[GGA-PBEsol] SnGa2Sc5 [Fmmm, orthorhombic]: near-Fermi-level density of states (DOS, window half-width ≈ 0.4 eV) = 1.099 states/eV per atom
[mBEEF] Ta2PtSe6 [C2/m, monoclinic], two-dimensional crystal, 2 layers: near-Fermi-level density of states (DOS, window half-width ≈ 0.2 eV) = 0.146 states/eV per atom
[r2SCAN meta-GGA] ZnLiKTe2 [I-4m2, tetragonal], (100) facet, 17.3 Å film: mean NN distance = 2.838 Å, slab thickness d between the centres of the outermost atoms = 16.97 Å, minimum nearest-neighbour distance = 2.545 Å
[BEEF-vdW] HfPbO3 [P-1, triclinic], F atom occupying an O lattice site (F_{O}) (next to 3 Hf), 1 in 18 (remark: doubtful: it includes the strain energy of another functional's geometry): ΔE_sub = 0.86 eV
[HSE12s] Si4C3Ge [Pmn2_1, orthorhombic], neutral Si vacancy defect (v_{Si}) (next to 3 C and 1 Ge), 32-atom cell: near-Fermi-level density of states (DOS, window half-width ≈ 0.4 eV) = 0.089 states/eV per atom
[SevenNet-0 (machine-learned potential)] CuNiSrSi [R3m, rhombohedral], (11-20) facet, 4.0 Å film: surface energy γ = 0.96 J/m²
[r2SCAN+rVV10] V2Ti2O7 [P-1]: net magnetization = 0.36 μB per atom
[PBEsol+SOC] PbSe2 [I4/mcm, tetragonal], Hf atom occupying a Pb lattice site (Hf_{Pb}), 1 in 8 (remark: doubtful: it includes the strain energy of another functional's geometry): ΔE_sub = -1.67 eV
[HSE06 hybrid DFT] Nb3Si2 [P4/mbm], Na substituting for Si, 1 in 12: ΔE_sub = 4.78 eV
[r2SCAN meta-GGA] Lu2Ba3O6 [I4/mmm, tetragonal], (101) facet, 12.6 Å film: surface energy γ = 0.75 J/m²
[r2SCAN meta-GGA] Sc6Te3SeS2 [C2/m], (010) surface, 11.6 Å film: E_vac − E_F = 3.09 eV
[HSE06 hybrid DFT] β-W, substitutional Zr dopant (Zr_{W}) (12-fold site), 1 in 32: near-Fermi-level density of states (DOS, window half-width ≈ 0.4 eV) = 0.363 states/eV per atom
[HSE06 hybrid DFT] Ni4PdPt4Fe3 [Pm, monoclinic], neutral Ni vacancy defect (v_{Ni}) (next to 4 Fe, 4 Ni, 2 Pd and 2 Pt), 24-atom cell: near-Fermi-level density of states (DOS, window half-width ≈ 0.4 eV) = 0.271 states/eV per atom, spin polarisation of the electronic states near the Fermi level = -23.26 %, total spin magnetic moment of the cell = 31.79 Bohr magnetons, maximum spin magnetic moment on a single atom = 3.679 Bohr magnetons
[TM] Pt3Rh3IrFe2 [Cm, monoclinic] (remark: not the ground state; doubtful: it includes the strain energy of another functional's geometry): E_f = -0.07 eV per atom
[GGA-PBEsol] CoRu3Y2 [R-3m, rhombohedral], Hf atom occupying an Y lattice site (Hf_{Y}), 25% Hf: near-Fermi-level density of states (DOS, window half-width ≈ 0.4 eV) = 1.084 states/eV per atom, spin polarisation of the electronic states near the Fermi level = -12.90 %, total spin magnetic moment of the cell = 0.842 Bohr magnetons, maximum spin magnetic moment on a single atom = 0.557 Bohr magnetons
[r2SCAN meta-GGA] ZnAuNi2 [Pmmn, orthorhombic], (100) facet, 8.5 Å film (remark: doubtful: the cells may differ in a second way, such as a distortion that only some of them made, so their differences needn't come from the stated change): surface energy γ = 1.47 J/m²
[GGA-PBEsol] Zr4Ti2Ge3 [Amm2]: mean atomic volume = 18.7 Å^3/atom
[r2SCAN meta-GGA] Y3Se2 [R-3c, rhombohedral], (10-11) facet, 14.2 Å film: theoretical bandgap energy = 0.00 eV
[r2SCAN meta-GGA] BiIn4Ag15 [P4/mmm, tetragonal], neutral Ag vacancy defect (v_{Ag}) (site 2 of 6), 40-atom cell, from the pure elements: defect formation enthalpy ΔH_f = 0.53 eV
[r2SCAN meta-GGA] Fe4ScSi2 [P4_2/mnm, tetragonal], neutral Fe-on-Si antisite (Fe_{Si}), 28-atom cell, from the pure elements (remark: doubtful: it relaxed to a cell whose proportions differ from the given one's by over 8%): defect formation enthalpy ΔH_f = 2.01 eV
[r2SCAN meta-GGA] Al2TaHf3C2 [P3m1, trigonal], Y atom occupying a Hf lattice site (Y_{Hf}) (site 2 of 3), 1 in 12: lattice constant a = 3.229 Å, cell length c = 14.30 Å, ⟨d_NN⟩ (dopant site, 3-fold coordination) = 2.413 Å, lattice volume change on a per-atom basis = 1.711 %
[vdW-DF3-opt1] IrTaSi [Pnma, orthorhombic]: near-Fermi-level density of states (DOS, window half-width ≈ 0.4 eV) = 0.319 states/eV per atom
[r2SCAN meta-GGA] MgSnIn4S8 [R3m], Hg substituting for In (6-fold site), 1 in 8: lattice constant a = 7.794 Å, cell length c = 18.86 Å, ⟨d_NN⟩ (dopant site, 6-fold coordination) = 2.720 Å, lattice volume change on a per-atom basis = -0.629 %
[PET-OMat-S (machine-learned potential)] GaMg3Ca2 [R-3m, rhombohedral]: E_f = -0.18 eV per atom